Computed values

Crystal & System & Functional & Remark & Transition level above valence band of amorphous In2O3 (+3/+1) [eV] \\
\hline
Hf replacing In near the interface of an amorphous HfO2 layer on amorphous In2O3 & at a depth of 3.0 Å in amorphous In2O3 from interface 1, 6-fold coordinated by O & r2SCAN & one site in one model; the glass itself may hold the carrier; includes a wider rearrangement of the stack; involves a charge at which the stack's own anions bond to each other; not converged with the cell's size & 0.21 \\